Relaxed structures from a DFT study of Na on Al's site at the threading screw (c-type) dislocation in AlN (P63mc)

They can include metastable forms and reference structures, such as a clean host or a free molecule. Learned potentials proposed many of the starting structures, and made any amorphous part.

The defect in the dipole's cell (Al335N336Na, charge +1, net moment 1 μB), relaxed in r2SCAN:
672
Lattice="17.0646 -18.8737 2.4891 20.2065 18.8737 -2.4891 0 0 9.9566" pbc="T T T"
N 17.394 11.67 -1.365
N 26.641 11.669 -1.411
N 15.885 14.317 -1.419
N 20.468 11.696 -1.219
N 23.558 11.693 -1.237
Al 14.234 9.904 -1.052
N 18.921 14.413 -1.122
N 22.018 14.406 -1.054
Al 26.667 9.871 -0.861
Al 15.81 12.547 -0.871
Al 15.803 7.239 -0.833
Al 17.358 9.89 -0.786
N 20.461 17.111 -0.793
Al 18.9 7.197 -0.653
Al 25.106 7.191 -0.736
Al 20.455 9.891 -0.663
Al 23.56 9.888 -0.689
Al 25.121 12.574 -0.672
Al 17.341 4.516 -0.552
Al 22.003 7.192 -0.621
Al 18.904 12.586 -0.646
Al 22.013 12.584 -0.58
Al 20.443 4.501 -0.464
Al 23.555 4.494 -0.516
Al 17.333 15.243 -0.529
Al 20.462 15.274 -0.395
Al 18.88 1.815 -0.225
Al 21.99 1.807 -0.221
N 34.472 1.781 -0.206
N 4.919 4.51 -0.109
Al 1.83 0.875 0.109
Al 4.895 0.877 0.093
N 9.227 2.126 0.068
N 7.975 4.63 0.089
Al 14.092 -0.887 0.235
Al 7.901 0.928 0.233
Al 36.028 0.854 0.183
N 31.478 1.775 0.164
Al 26.518 -0.957 0.254
N 32.88 4.507 0.29
Al 10.875 1.45 0.434
N 9.596 7.213 0.387
Al 15.754 -3.572 0.521
Al 25.062 -3.606 0.494
Al 6.454 3.6 0.47
N 11.154 9.893 0.517
N 11.049 -4.514 0.605
Al 29.594 -1.501 0.641
N 11.125 4.504 0.593
N 29.766 4.469 0.74
N 12.704 7.205 0.747
Al 7.979 6.361 0.799
N 14.263 9.905 0.849
Al 26.593 -6.353 0.855
Al 28.058 -3.79 0.876
Al 12.635 -3.551 0.855
Al 9.422 3.77 0.885
N 28.203 7.174 0.908
N 31.403 -2.001 1.024
Al 31.381 3.486 0.976
N 26.641 9.867 1.038
N 15.843 12.593 1.023
N 7.965 -4.518 1.058
N 12.725 1.881 1.064
N 14.246 4.525 1.103
N 26.615 4.496 1.145
N 15.807 7.207 1.067
N 17.37 9.897 1.112
Al 11.13 -6.303 1.197
Al 29.732 -6.298 1.225
N 9.505 -1.828 1.231
N 28.198 1.796 1.241
Al 11.111 6.319 1.155
N 18.898 7.184 1.247
N 25.081 7.187 1.16
N 20.454 9.901 1.237
N 23.546 9.896 1.21
N 25.102 12.593 1.229
Al 9.575 -9 1.342
N 4.908 -4.478 1.346
N 17.326 4.475 1.349
Al 29.799 6.264 1.318
N 21.991 7.187 1.28
Al 12.676 9.014 1.292
N 18.917 12.625 1.253
N 22.009 12.606 1.319
N 20.429 4.476 1.437
N 23.531 4.477 1.386
Al 14.232 11.714 1.421
N 17.364 15.371 1.363
Al 9.547 -3.692 1.539
Al 31.318 -3.744 1.535
N 6.456 -1.772 1.525
Al 12.654 3.67 1.545
Al 28.228 8.969 1.486
N 20.47 15.314 1.501
Al 8.01 -6.327 1.566
N 34.365 -1.756 1.649
N 15.719 1.751 1.598
N 25.045 1.779 1.57
Al 28.207 3.633 1.598
Al 14.226 6.344 1.563
Al 15.787 9.018 1.598
N 3.37 -1.769 1.671
N 18.851 1.773 1.676
N 21.959 1.774 1.678
Al 26.658 6.299 1.658
Al 25.104 8.981 1.726
Al 26.658 11.643 1.673
Al 17.35 11.694 1.717
Al 15.752 14.407 1.673
Al 11.007 -0.964 1.801
Al 17.33 6.305 1.809
Al 18.896 8.993 1.787
Al 22 8.992 1.831
Al 23.56 11.683 1.841
Al 6.472 -3.613 1.915
Al 15.759 3.612 1.931
Al 20.44 6.296 1.911
Al 23.547 6.294 1.865
Al 20.45 11.695 1.857
N 17.279 -0.926 2.003
N 20.392 -0.921 1.982
N 23.478 -0.931 2.003
N 1.819 0.921 2.008
N 4.93 0.927 1.998
Al 25.096 3.607 1.97
Al 18.889 14.405 1.957
Al 22.014 14.379 2.022
Al 3.367 -3.603 2.076
N 14.092 -0.979 2.145
N 26.485 -0.947 2.109
N 10.919 0.826 2.107
N 8 0.936 2.098
N 35.958 0.929 2.08
Al 18.873 3.607 2.079
Al 21.983 3.602 2.091
Al 32.607 -1.197 2.219
Al 7.954 -0.899 2.196
Al 29.329 0.812 2.228
Al 14.124 0.926 2.236
N 18.879 -14.376 2.35
N 18.855 -3.61 2.267
N 21.966 -3.616 2.27
Al 4.921 -0.916 2.338
N 29.398 -0.892 2.282
Al 17.299 0.914 2.346
Al 26.506 0.869 2.251
Al 20.476 17.071 2.28
N 20.419 -6.298 2.44
N 15.743 -3.617 2.415
N 25.077 -3.632 2.401
Al 1.817 -0.914 2.386
Al 35.959 -0.918 2.384
Al 20.41 0.911 2.37
Al 23.503 0.905 2.351
N 6.494 3.612 2.376
N 15.761 -14.387 2.478
N 17.32 -11.69 2.538
N 20.429 -11.68 2.491
N 18.871 -8.991 2.53
N 21.976 -8.981 2.549
N 17.312 -6.299 2.506
N 23.533 -6.31 2.52
N 23.522 -11.643 2.599
N 14.214 -11.678 2.73
N 15.768 -9.002 2.654
N 25.095 -8.997 2.717
N 14.21 -6.342 2.714
N 12.647 -3.704 2.742
N 28.176 -3.692 2.732
Al 18.853 -1.781 2.673
Al 21.945 -1.786 2.677
Al 3.378 1.779 2.682
N 8.042 6.304 2.7
N 26.64 -6.331 2.753
Al 15.749 -1.772 2.757
Al 25.006 -1.798 2.784
N 32.77 0.688 2.839
Al 6.476 1.778 2.761
N 9.588 3.62 2.756
Al 17.34 -15.301 2.911
Al 20.432 -15.295 2.864
N 12.649 -9 2.913
Al 20.417 -4.481 2.914
N 31.314 3.598 2.89
Al 18.884 -12.597 3.05
N 11.095 -11.69 3.036
Al 17.324 -4.482 2.983
Al 23.517 -4.491 2.983
Al 28.046 -1.833 3.009
Al 34.44 1.733 2.952
Al 9.613 1.762 3.019
Al 4.925 4.481 2.966
Al 14.238 -15.334 3.11
Al 21.974 -12.583 3.08
Al 20.427 -9.887 3.112
Al 18.878 -7.186 3.08
Al 21.97 -7.178 3.092
N 11.092 -6.314 3.097
N 29.773 -6.282 3.125
N 11.166 6.273 3.057
Al 15.784 -12.603 3.17
Al 17.336 -9.9 3.163
Al 23.513 -9.866 3.215
N 9.542 -9.001 3.24
Al 15.792 -7.209 3.215
Al 14.248 -4.551 3.209
Al 26.608 -4.518 3.243
Al 8.001 4.497 3.215
N 29.748 6.273 3.221
N 12.714 8.985 3.192
Al 25.067 -7.194 3.256
Al 12.785 -1.984 3.334
Al 32.897 4.502 3.323
N 14.274 11.7 3.32
Al 12.69 -12.591 3.431
Al 14.238 -9.895 3.355
N 9.455 -3.75 3.397
N 31.377 -3.644 3.359
N 12.703 3.522 3.448
N 28.2 8.977 3.385
Al 26.634 -9.864 3.455
Al 12.686 -7.214 3.501
Al 28.189 -7.173 3.549
N 7.966 -6.338 3.464
N 28.077 3.7 3.482
N 14.255 6.286 3.457
Al 9.572 7.201 3.46
N 15.812 8.993 3.495
N 11.034 -1.337 3.621
Al 31.331 1.912 3.599
N 26.612 6.325 3.557
N 25.085 8.992 3.625
Al 11.13 9.911 3.595
N 17.379 11.694 3.611
N 26.645 11.664 3.573
N 15.857 14.42 3.567
Al 11.13 -9.906 3.653
Al 11.126 -4.535 3.694
Al 29.767 -4.454 3.684
Al 11.096 4.504 3.682
N 17.348 6.278 3.707
N 18.91 8.983 3.685
N 22 8.987 3.732
N 23.559 11.698 3.741
N 6.447 -3.579 3.821
N 15.789 3.569 3.823
Al 29.748 4.482 3.798
N 20.443 6.278 3.81
N 23.532 6.28 3.767
Al 12.669 7.214 3.835
N 20.466 11.696 3.758
Al 9.572 -7.221 3.854
N 29.598 1.316 3.936
N 25.062 3.579 3.878
Al 14.23 9.915 3.924
N 18.935 14.409 3.853
N 22.029 14.404 3.922
N 3.358 -3.572 3.974
N 7.947 -0.867 4.047
N 18.88 3.577 3.977
N 21.973 3.575 3.99
Al 28.22 7.188 3.973
Al 9.367 -2.031 4.112
N 32.882 -0.452 4.063
N 14.166 0.861 4.14
N 26.522 0.864 4.106
Al 15.783 7.217 4.141
Al 26.666 9.868 4.118
Al 15.795 12.605 4.077
Al 7.979 -4.598 4.179
N 4.917 -0.881 4.236
N 17.311 0.877 4.24
N 23.492 0.875 4.25
Al 14.226 4.532 4.16
Al 25.089 7.214 4.242
Al 17.344 9.9 4.184
N 20.503 17.108 4.182
Na 30.54 -1.428 4.308
N 1.826 -0.877 4.283
N 36.014 -0.838 4.271
N 20.41 0.881 4.269
Al 27.913 2.018 4.299
Al 26.604 4.579 4.251
Al 18.888 7.199 4.322
Al 20.449 9.893 4.313
Al 23.555 9.895 4.288
Al 18.904 12.588 4.329
Al 25.126 12.577 4.303
Al 4.915 -4.506 4.423
Al 12.693 1.914 4.434
Al 17.322 4.511 4.425
Al 21.993 7.197 4.358
Al 22.014 12.585 4.396
Al 17.367 15.288 4.395
Al 20.43 4.504 4.513
Al 23.531 4.503 4.464
Al 6.476 -1.812 4.649
N 18.877 -1.812 4.571
N 21.975 -1.815 4.577
Al 34.407 -1.707 4.61
N 3.412 1.809 4.58
Al 15.75 1.817 4.635
Al 20.477 15.272 4.577
N 15.805 -1.821 4.651
N 25.084 -1.819 4.685
N 6.569 1.803 4.661
Al 18.864 1.814 4.748
Al 25.042 1.804 4.691
N 17.326 -15.27 4.809
N 20.441 -15.266 4.764
N 20.426 -4.503 4.814
Al 3.377 -1.811 4.752
Al 21.963 1.81 4.76
N 34.491 1.87 4.843
N 18.882 -12.583 4.949
N 17.321 -4.509 4.881
N 23.545 -4.51 4.885
N 28.207 -1.868 4.87
N 9.863 1.77 4.941
N 4.961 4.492 4.869
N 14.194 -15.318 5.009
N 21.995 -12.577 4.981
N 20.434 -9.888 5.013
N 18.876 -7.199 4.98
N 21.987 -7.194 4.993
N 15.763 -12.592 5.068
N 17.326 -9.902 5.063
N 23.546 -9.885 5.115
N 15.781 -7.228 5.115
N 14.256 -4.609 5.109
N 26.667 -4.528 5.132
N 12.943 -2.083 5.141
Al 17.35 -0.879 5.085
Al 20.429 -0.884 5.062
Al 23.525 -0.885 5.091
Al 1.855 0.884 5.08
Al 4.97 0.877 5.067
Al 8.168 0.894 5.142
N 8.089 4.494 5.1
Al 17.335 -17.1 5.213
N 25.103 -7.207 5.153
Al 26.691 -0.94 5.191
Al 36.047 0.895 5.17
N 32.908 4.606 5.224
N 12.659 -12.57 5.323
N 14.213 -9.891 5.254
Al 18.884 -3.581 5.347
Al 21.983 -3.584 5.347
Al 14.322 -0.933 5.281
Al 18.889 -14.398 5.428
N 26.673 -9.887 5.355
N 12.654 -7.217 5.403
N 28.241 -7.185 5.447
N 31.513 2.075 5.415
N 9.616 7.194 5.355
Al 15.782 -14.411 5.542
Al 20.431 -6.281 5.519
Al 15.792 -3.598 5.479
Al 25.089 -3.59 5.484
Al 11.237 -1.437 5.529
Al 32.971 1.013 5.477
Al 6.499 3.576 5.467
N 11.156 9.882 5.492
Al 17.337 -11.702 5.613
Al 20.434 -11.69 5.569
N 11.098 -9.904 5.554
Al 18.884 -8.989 5.607
Al 21.979 -8.98 5.63
Al 17.338 -6.289 5.582
Al 23.533 -6.283 5.602
N 11.117 -4.516 5.596
N 29.84 -4.436 5.593
N 11.212 4.516 5.568
Al 23.526 -11.679 5.685
Al 15.796 -9.005 5.735
N 29.725 4.498 5.707
N 12.712 7.204 5.732
Al 14.241 -11.687 5.803
Al 25.083 -8.985 5.797
N 9.547 -7.21 5.754
Al 14.264 -6.347 5.809
Al 26.638 -6.29 5.826
Al 28.194 -3.52 5.782
Al 29.768 1.523 5.839
Al 9.615 3.548 5.783
Al 8.029 6.294 5.765
N 14.265 9.891 5.824
Al 12.799 -3.748 5.912
N 9.445 -1.951 5.943
N 28.186 7.202 5.875
Al 12.683 -9.006 5.991
Al 31.431 3.797 6.045
N 14.287 4.527 6.044
N 15.82 7.207 6.036
N 26.646 9.891 6.017
N 15.859 12.534 5.975
Al 11.131 -11.697 6.12
N 7.985 -4.551 6.078
N 27.971 1.958 6.125
Al 11.121 6.311 6.145
N 25.074 7.209 6.142
N 17.378 9.88 6.083
Al 11.137 -6.317 6.164
Al 29.752 -6.234 6.194
N 26.591 4.555 6.156
N 18.905 7.182 6.223
N 20.461 9.893 6.214
N 23.547 9.903 6.189
N 18.931 12.595 6.231
N 25.111 12.603 6.203
Al 9.579 -9.005 6.315
N 4.92 -4.472 6.323
N 12.788 1.857 6.276
N 17.346 4.487 6.326
Al 29.772 6.305 6.291
N 21.994 7.186 6.258
Al 12.678 9.008 6.271
N 22.017 12.602 6.296
N 17.416 15.292 6.306
N 20.438 4.476 6.414
N 23.529 4.475 6.364
Al 14.239 11.687 6.393
Al 9.566 -3.664 6.497
Al 31.358 -3.501 6.479
N 6.52 -1.747 6.549
N 34.506 -1.725 6.511
N 31.536 -1.588 6.463
N 15.811 1.786 6.534
Al 12.707 3.721 6.546
Al 14.244 6.343 6.528
Al 28.228 8.99 6.464
N 20.489 15.298 6.476
Al 8.019 -6.346 6.558
N 25.074 1.75 6.59
Al 28.156 3.689 6.644
Al 15.793 9.01 6.572
N 3.397 -1.77 6.652
N 18.88 1.776 6.65
N 21.977 1.77 6.662
Al 26.647 6.341 6.655
Al 25.107 8.999 6.707
Al 17.368 11.659 6.692
Al 26.674 11.672 6.65
Al 15.862 14.275 6.652
Al 17.339 6.31 6.787
Al 23.55 6.295 6.844
Al 18.904 8.986 6.764
Al 22.006 8.99 6.81
Al 20.464 11.682 6.836
Al 23.569 11.687 6.819
Al 6.491 -3.607 6.889
Al 11.41 0.889 6.927
Al 15.787 3.629 6.906
Al 25.094 3.601 6.947
Al 20.446 6.295 6.889
Al 18.925 14.363 6.928
N 17.33 -0.923 6.989
N 20.426 -0.922 6.963
N 23.536 -0.931 6.986
N 1.854 0.923 6.979
N 4.964 0.928 6.961
Al 22.03 14.372 7.001
N 17.362 -17.052 7.111
Al 3.379 -3.603 7.054
N 26.726 -0.979 7.115
Al 8.155 -0.946 7.13
N 14.293 -0.91 7.144
N 36.044 0.929 7.064
N 8.16 0.988 7.059
Al 18.886 3.608 7.055
Al 21.989 3.6 7.072
N 18.87 -3.61 7.248
N 21.982 -3.617 7.247
N 11.354 -0.832 7.222
Al 14.333 0.921 7.23
Al 26.674 0.916 7.207
N 18.9 -14.374 7.329
Al 4.957 -0.913 7.307
Al 33.057 -0.905 7.288
Al 30.339 -0.592 7.344
Al 17.344 0.918 7.328
Al 23.532 0.904 7.339
Al 20.503 17.05 7.264
N 15.789 -14.35 7.441
N 20.427 -6.3 7.418
N 15.76 -3.608 7.384
N 25.098 -3.63 7.381
Al 1.848 -0.913 7.36
Al 36.035 -0.916 7.37
Al 20.432 0.91 7.351
N 32.976 0.981 7.37
N 6.503 3.62 7.363
N 17.334 -11.677 7.514
N 20.445 -11.686 7.469
N 18.879 -8.989 7.507
N 21.989 -8.992 7.528
N 17.318 -6.296 7.482
N 23.541 -6.308 7.501
N 23.557 -11.687 7.579
N 15.772 -8.981 7.635
N 14.23 -11.644 7.703
N 25.102 -9.008 7.692
N 14.208 -6.295 7.711
N 26.651 -6.347 7.715
N 28.217 -3.697 7.69
Al 18.881 -1.782 7.656
Al 21.978 -1.788 7.653
Al 25.093 -1.784 7.723
N 29.868 1.106 7.662
Al 3.4 1.781 7.654
Al 6.498 1.77 7.695
N 9.598 3.726 7.667
N 8.034 6.349 7.656
Al 20.457 -15.296 7.84
N 12.669 -3.599 7.793
Al 15.799 -1.777 7.771
Al 34.557 1.833 7.846
Al 17.355 -15.286 7.886
N 12.649 -8.979 7.892
Al 20.428 -4.482 7.892
N 31.341 3.747 7.913
Al 4.925 4.483 7.949
Al 18.894 -12.592 8.027
N 11.092 -11.67 8.024
Al 17.33 -4.48 7.956
Al 23.529 -4.485 7.964
Al 12.659 -1.731 8.045
N 11.16 6.314 8.047
Al 14.265 -15.233 8.084
Al 15.8 -12.575 8.145
Al 21.991 -12.597 8.06
Al 17.34 -9.887 8.142
Al 20.434 -9.89 8.09
Al 18.882 -7.184 8.057
Al 21.977 -7.184 8.07
N 11.09 -6.27 8.065
N 29.78 -6.312 8.093
Al 7.995 4.562 8.147
Al 23.528 -9.89 8.189
N 9.543 -8.976 8.217
Al 15.791 -7.185 8.199
Al 25.073 -7.203 8.226
Al 14.252 -4.487 8.229
Al 26.62 -4.538 8.175
Al 31.384 1.935 8.228
Al 9.428 2.002 8.213
N 29.739 6.296 8.191
N 12.715 8.993 8.171
Al 14.244 -9.868 8.335
Al 28.122 -1.967 8.256
N 14.274 11.682 8.298
Al 12.717 -12.523 8.414
Al 26.636 -9.88 8.429
N 31.45 -3.761 8.362
N 9.545 -3.529 8.413
N 12.802 3.767 8.407
Al 32.945 4.547 8.364
N 14.292 6.342 8.428
Al 9.562 7.215 8.441
N 28.196 8.978 8.365
Al 12.681 -7.187 8.475
Al 28.188 -7.189 8.52
N 7.998 -6.287 8.453
N 28.204 3.567 8.536
N 15.826 9.003 8.474
Al 11.128 -9.883 8.634
Al 29.765 -4.518 8.636
N 11.203 1.437 8.615
N 26.641 6.285 8.55
N 25.093 8.98 8.605
Al 11.121 9.894 8.575
Al 11.15 -4.49 8.671
Al 11.111 4.542 8.651
N 17.36 6.285 8.69
N 23.543 6.271 8.743
N 18.92 8.977 8.665
N 22.005 8.983 8.71
Al 9.584 -7.197 8.843
N 6.46 -3.563 8.785
N 29.868 -1.403 8.793
N 15.807 3.59 8.812
N 25.088 3.567 8.841
Al 29.801 4.525 8.81
N 20.452 6.274 8.789
Al 12.68 7.224 8.804
N 3.37 -3.574 8.953
N 18.894 3.577 8.955
N 21.989 3.573 8.971
Al 28.226 7.19 8.966
Al 8.025 -4.519 9.13
N 33.024 -0.991 9.119
N 8.078 -0.845 9.061
N 14.276 0.914 9.099
N 26.693 0.861 9.118
Al 12.859 2.061 9.131
Al 31.547 -2.104 9.164
N 4.934 -0.874 9.203
N 17.328 0.886 9.229
N 20.426 0.882 9.25
N 23.537 0.876 9.232
Al 26.663 4.5 9.219
Al 14.279 4.616 9.16
Al 9.579 -1.878 9.326
N 1.837 -0.882 9.259
N 36.02 -0.898 9.276
Al 28.316 1.781 9.26
Al 4.932 -4.5 9.401
N 21.94 -1.816 9.549
Al 6.509 -1.808 9.58
N 18.829 -1.806 9.555
N 25.01 -1.839 9.611
N 3.363 1.812 9.554
N 6.417 1.826 9.59
Al 25.129 1.801 9.626
N 20.452 -15.263 9.74
Al 34.497 -1.884 9.707
Al 3.393 -1.814 9.725
N 15.674 -1.795 9.674
Al 15.788 1.832 9.654
N 17.342 -15.259 9.788
N 20.405 -4.498 9.792
Al 32.946 0.737 9.829
N 18.884 -12.574 9.927
N 17.283 -4.49 9.86
N 23.516 -4.516 9.863
N 14.24 -15.22 9.982
N 15.778 -12.561 10.048
N 21.992 -12.576 9.959
N 17.32 -9.88 10.042
N 20.427 -9.884 9.991
N 18.861 -7.188 9.958
N 21.971 -7.192 9.969
N 12.363 -1.726 10.042
Al 20.399 -0.883 10.039
N 23.53 -9.882 10.085
N 15.752 -7.186 10.096
N 25.072 -7.237 10.125
N 26.579 -4.637 10.07
N 14.161 -4.487 10.118
N 27.881 -2.118 10.079
Al 17.284 -0.874 10.066
Al 23.486 -0.89 10.058
Al 17.385 -17.088 10.196
N 14.211 -9.87 10.233
N 12.675 -12.539 10.313
N 26.662 -9.884 10.331
Al 18.86 -3.576 10.324
Al 21.962 -3.583 10.326
Al 18.9 -14.389 10.406
N 12.636 -7.196 10.372
N 28.217 -7.213 10.425
Al 15.814 -14.37 10.534
Al 20.434 -11.685 10.547
N 11.095 -9.888 10.531
Al 20.42 -6.276 10.496
N 29.763 -4.529 10.532
Al 17.345 -11.681 10.595
Al 18.88 -8.979 10.586
Al 21.971 -8.975 10.605
Al 17.323 -6.274 10.563
Al 23.518 -6.289 10.575
Al 23.515 -11.665 10.655
Al 15.788 -8.978 10.713
N 9.541 -7.203 10.741
Al 14.254 -11.663 10.791
Al 25.066 -8.998 10.773
Al 14.222 -6.287 10.78
Al 12.681 -8.988 10.97
Al 11.133 -11.681 11.095
N 17.341 -17.069 12.094
